1. NaBaHfSbO₆ (space group #216), ion: Cu, by: interstitial, directions: 1: HSE06 (on a learned potential's structures, which DFT didn't relax again where its forces were small, with any size correction from that potential's own relaxations, and in HSE06's lattice) migration barrier for interstitial Cu along the easiest path, by HSE06 2.87 eV
2. tungstia (WO₃) (space group #175): DFT (PBEsol) density 6.75 g/cm³, energy above competing phases 7 meV/atom; vs lab value: WO3 (P21/c): density = 7.16 g/cm³ (crystalline, approximate)
3. Cu16Cd8Si7PoTe32 (space group P-42m): HSEsol density 5.99 g/cm³, energy above competing phases 14 meV/atom
4. Cd₅Te₄Se (space group #156), H interstitial: r2SCAN+rVV10, against HSE06's band edges formation energy of interstitial H⁺ at the valence-band top 0.91 eV
5. SrSnF₆ (space group #163), (112̄0) surface plane, against: CdTe: band alignment (HSE06, as a correction to r2SCAN+rVV10) (remark: about 0.5 eV less on a face of like energy) barrier for holes from CdTe by HSE06 at the most stable face 6.03 eV
6. TiVSb₄ (space group #10), (101) surface plane: r2SCAN meta-GGA surface energy 0.78 J/m2
7. W₄Ni₅Pt₃ (space group #3): r2SCAN meta-GGA net moment 0.00 μB/atom
8. TiNb₁₂Se₂₅ (space group #160): r2SCAN+rVV10 (remark: the magnetic order is undecided) largest atomic moment 0.53 μB, magnetisation 0.05 T, size of the spin polarisation at Fermi level 16 %, lead of parallel spins over the best other order -2 meV per magnetic atom
9. LuPt₂In (space group #194), compare: mixture: DFT-LDA volume in LDA 18.69 Å³ per atom, formation energy in LDA -0.962 eV per atom
10. Ti₁₀Hg₇N₆ (space group #194): r2SCAN meta-GGA density 9.94 g/cm³, energy above competing phases 21 meV/atom, cohesive energy 4.54 eV/atom, states at Fermi level 0.39 per eV per atom
11. SrRh₃O₆ (space group #12): r2SCAN meta-GGA (remark: the magnetic order is undecided) largest atomic moment 0.18 μB, magnetisation 0.08 T, size of the spin polarisation at Fermi level 68 %, lead of parallel spins over the best other order 0.0 meV per magnetic atom
12. YScCu₅Be₂Al₃ (space group #5): r2SCAN meta-GGA energy of formation -0.36 eV/atom
13. RbSiF₅ (space group #19): r2SCAN+rVV10 net moment 0.00 μB/atom
14. NaNiSi₂O₆ (space group #15): r2SCAN meta-GGA density 3.83 g/cm³, cohesive energy 5.55 eV/atom
15. Sc₅MgCu₄ (space group #83), (210) surface plane: r2SCAN meta-GGA work function 3.36 eV
16. Ca₄Sc₇ZrO₁₆ (space group #26): r2SCAN meta-GGA density 4.12 g/cm³, energy above competing phases 28 meV/atom, cohesive energy 6.76 eV/atom, states at Fermi level 0.10 per eV per atom